Simulation summary

With DFT-r2SCAN, we obtain for a (100)-oriented film of CaMgSb2 (~9 Å thick ({100} of the parent tetragonal lattice), outermost Mg replaced by Zn) an E_vac − E_CBM of 4.00 eV.
With r2SCAN+SOC, we obtain for the (101) surface of Mg3PtAu2 (P4/mmm) (9.1 Å film) a mean density of states in a window of roughly ±0.2 eV centred on E_F of 0.333 states/eV per atom.
Calculations on NbWIr6 (P-6m2, No. 187) with SG4 yield a mean density of states in a window of roughly ±0.4 eV centred on E_F of 0.461 states/eV per atom.
With SevenNet-0 (machine-learned potential), we obtain for neutral Al on the Co site in Ti2CoAl (I4/mmm, No. 139) (32-atom cell, μ_i = μ_i(pure element)) a defect formation enthalpy ΔH_f of 1.32 eV.
Calculations on Zr4SeS (C2/m, No. 12) with DFT-HSE06 (remark: doubtful: the average over energy may be far from the value at the Fermi level itself, and can even change the other way) yield a mean density of states in a window of roughly ±0.4 eV centred on E_F of 0.404 states/eV per atom.
With HSEsol, we obtain for a freestanding sheet of CoC4N2H4Cl2 (remark: doubtful) a theoretical widest band gap in the vicinity of the Fermi level of 2.449 eV and a theoretical occupied-unoccupied gap of 2.449 eV.
With PET-OMat-S (machine-learned potential), we obtain for a (001) slab of MnCo2 (Cmcm, No. 63) (7.8 Å thick film) a surface energy of 2.43 J m⁻².
Calculations on a Pb substitutional on Sn in Ti5Sn3 (P63/mcm, No. 193) (1 out of 12) with DFT-PBEsol yield a mean density of states in a window of roughly ±0.4 eV centred on E_F of 0.933 states/eV per atom.
With r2SCAN+D3(BJ), we obtain for AgH4WNS4 (I-4, No. 82) a strong-absorption edge at α = 10 × 10⁴ cm⁻¹ of 2.177 eV, an optical reflectance for 589 nm light of 30.08 %, a n(589 nm) of 3.416, a 589 nm extinction coefficient of 0.206, a n(193 nm) of 1.831 and a 193 nm extinction coefficient of 1.141.
With DFT-r2SCAN, we obtain for S substituting for Ge in zinc-blende SiGe (F-43m) (1 in 27) a unit-cell edge length a of 5.543 angstrom, an average distance from the dopant site to its 4 nearest neighbors of 2.463 angstrom and a per-atom volume change ΔV/V_0 of -0.101 %.
Calculations on TlMnSbI6 (P312, No. 149) with DFT-r2SCAN yield a maximum atom-resolved spin moment of 4.634 Bohr magnetons.
With DFT-r2SCAN, we obtain for a Pb substitutional on Co in PtCoO2 (R-3m, No. 166) (1 out of 7) a mean density of states in a window of roughly ±0.4 eV centred on E_F of 0.325 states/eV per atom.
Calculations on Y2HfN3 (P-3m1) with DFT-HSE06 (remark: doubtful: it includes the strain energy of another functional's geometry) yield an E_f of -1.85 eV atom⁻¹.
With DFT-r2SCAN, we obtain for BaCuO2 (barium cuprate) (P4/mmm, No. 123) an elastic modulus C33 of 178.3 GPa, an elastic modulus C44 of 54.46 GPa, a VRH Poisson's ratio of 0.267, a v_L (polycrystal) of 5.496 km s⁻¹, a v_t (polycrystal) of 3.099 km s⁻¹ and a Θ_D (elastic) of 415.5 K.
With SevenNet-l3i5 (machine-learned potential), we obtain for BaAgSn (P4/nmm, No. 129) an E_f of -0.51 eV atom⁻¹.
Calculations on a P substitutional on N in Ta4Al2CN (P-3m1, No. 164) (1 out of 4) with vdW-DF3-opt1 yield a mean density of states in a window of roughly ±0.4 eV centred on E_F of 0.334 states/eV per atom.